the gas-phase dissociation InCl(NH3) → In(NH3) + Cl by PBE0-D3(BJ)//ωB97X-D3(BJ) (remark: not checked against measurements) => bond dissociation energy D_0 4.51 eV
the gas-phase dissociation AlMe(SiMe3) → AlMe + SiMe3 by ωB97M-V//ωB97X-D3(BJ) (remark: not checked against measurements) => bond dissociation energy D_0 1.29 eV
the gas-phase dissociation ZrEt → Zr + C2H5 by B2GP-PLYP-D3(BJ)//ωB97X-D3(BJ) (remark: not checked against measurements; a ground state's spin is unsure; an atom's spin-orbit lowering may be too small) => bond dissociation energy D_0 2.30 eV
unimolecular decomposition of BCl₂I(g) to BCl₂(g) and I(g) by ωB97M-V//ωB97X-D3(BJ) (remark: not checked against measurements) => bond dissociation energy D_0 3.41 eV
dissociation of gaseous Mo(C₆H₆)(CO)₂ into Mo(C₆H₆)(CO) and CO by r2SCAN-D4//ωB97X-D3(BJ) (remark: not checked against measurements) => bond dissociation energy D_0 2.37 eV
gas-phase dissociation MoCpBr2 → MoCpBr + Br by B2GP-PLYP-D3(BJ)//ωB97X-D3(BJ) (remark: not checked against measurements) => bond dissociation energy D_0 3.30 eV
gas-phase dissociation InMe(OAc) → In(OAc) + CH3 by ωB97M-V//ωB97X-D3(BJ) (remark: not checked against measurements) => bond dissociation energy D_0 0.76 eV
gas-phase dissociation MoCp2F → MoCp2 + F by PBE0-D3(BJ)//ωB97X-D3(BJ) (remark: not checked against measurements) => bond dissociation energy D_0 4.35 eV
gas-phase dissociation SnMe2F2 → SnMeF2 + CH3 by CCSD(T)//ωB97X-D3(BJ) (remark: not checked against measurements) => bond dissociation energy D_0 3.00 eV
the gas-phase dissociation SiCl2(OH) → SiCl2 + OH by B2GP-PLYP-D3(BJ)//ωB97X-D3(BJ) (remark: not checked against measurements) => bond dissociation energy D_0 3.58 eV
dissociation of gaseous MoF(OH) into MoF and OH by ωB97M-V//ωB97X-D3(BJ) (remark: not checked against measurements) => bond dissociation energy D_0 4.17 eV
the gas-phase dissociation GeMe3(NH2) → GeMe3 + NH2 by CCSD(T)//ωB97X-D3(BJ) (remark: not checked against measurements) => bond dissociation energy D_0 3.85 eV
unimolecular decomposition of CrOF₃(g) to CrF₃(g) and O(g) by ωB97M-V//ωB97X-D3(BJ) (remark: not checked against measurements; unsure, as CCSD(T) disagrees) => bond dissociation energy D_0 3.41 eV
gas-phase dissociation AlMe2(NSi2H6) → AlMe2 + NSi2H6 by r2SCAN-D4//ωB97X-D3(BJ) (remark: not checked against measurements) => bond dissociation energy D_0 4.67 eV
unimolecular decomposition of Te(SiH₃)Cl(g) to Te(SiH₃)(g) and Cl(g) by PBE0-D3(BJ)//ωB97X-D3(BJ) (remark: not checked against measurements) => bond dissociation energy D_0 2.53 eV
the gas-phase dissociation RuF(CO)4 → Ru(CO)4 + F by PBE0-D3(BJ)//ωB97X-D3(BJ) (remark: not checked against measurements) => bond dissociation energy D_0 3.39 eV
the gas-phase dissociation GeF(NH2) → Ge(NH2) + F by PBE0-D3(BJ)//ωB97X-D3(BJ) (remark: not checked against measurements) => bond dissociation energy D_0 5.36 eV
gas-phase dissociation ZnCl(dmp) → ZnCl + dmp, dmp: 3-dimethylaminopropyl by ωB97M-V//ωB97X-D3(BJ) (remark: not checked against measurements) => bond dissociation energy D_0 3.60 eV
gas-phase dissociation Mg(OH)(OMe) → Mg(OH) + OCH3 by PBE0-D3(BJ)//ωB97X-D3(BJ) (remark: not checked against measurements) => bond dissociation energy D_0 3.76 eV
gas-phase dissociation Ir(hfac)(C2H4)2 → Ir(C2H4)2 + hfac, hfac: hexafluoroacetylacetonato by B2GP-PLYP-D3(BJ)//ωB97X-D3(BJ) (remark: not checked against measurements) => bond dissociation energy D_0 4.40 eV
gas-phase dissociation BMe2(NEt2) → BMe2 + NEt2 by B2GP-PLYP-D3(BJ)//ωB97X-D3(BJ) (remark: not checked against measurements) => bond dissociation energy D_0 5.23 eV
gas-phase dissociation GaMe2(vinyl) → GaMe2 + C2H3 by PBE0-D3(BJ)//ωB97X-D3(BJ) (remark: not checked against measurements) => bond dissociation energy D_0 3.49 eV
unimolecular decomposition of CHF₂CF₂(g) to C₂F₄(g) and H(g), parent molecule: 1,1,2,2-tetrafluoroethyl radical by ωB97M-V//ωB97X-D3(BJ) (remark: not checked against measurements) => bond dissociation energy D_0 2.08 eV
separation of gas-phase W(NH₂) into neutral W and NH₂ fragments by CCSD(T)//ωB97X-D3(BJ) (remark: not checked against measurements; includes a large, rough spin-orbit shift; a ground state's spin is unsure) => bond dissociation energy D_0 3.81 eV
gas-phase dissociation Ir(MeCp)(C2H4) → Ir(C2H4) + MeCp by r2SCAN-D4//ωB97X-D3(BJ) (remark: not checked against measurements) => bond dissociation energy D_0 3.85 eV
gas-phase dissociation BCl2(OtBu) → BCl(OtBu) + Cl by ωB97M-V//ωB97X-D3(BJ) (remark: not checked against measurements) => bond dissociation energy D_0 5.16 eV
the gas-phase dissociation InEt(hmds) → In(hmds) + C2H5, hmds: bis(trimethylsilyl)amido by r2SCAN-D4//ωB97X-D3(BJ) (remark: not checked against measurements) => bond dissociation energy D_0 0.49 eV
gas-phase dissociation InBr3(PMe3) → InBr3 + PMe3 by B2GP-PLYP-D3(BJ)//ωB97X-D3(BJ) (remark: not checked against measurements) => bond dissociation energy D_0 1.57 eV
gas-phase dissociation VMe2 → VMe + CH3 by CCSD(T)//ωB97X-D3(BJ) (remark: not checked against measurements) => bond dissociation energy D_0 2.54 eV
the gas-phase dissociation TiF(NH2) → TiF + NH2 by r2SCAN-D4//ωB97X-D3(BJ) (remark: not checked against measurements) => bond dissociation energy D_0 3.95 eV
dissociation of gaseous TaCl₄(NSi₂H₆) into TaCl₄ and NSi₂H₆ by B2GP-PLYP-D3(BJ)//ωB97X-D3(BJ) (remark: not checked against measurements) => bond dissociation energy D_0 4.23 eV
gas-phase dissociation SiMe3I → SiMe3 + I by ωB97M-V//ωB97X-D3(BJ) (remark: not checked against measurements) => bond dissociation energy D_0 3.54 eV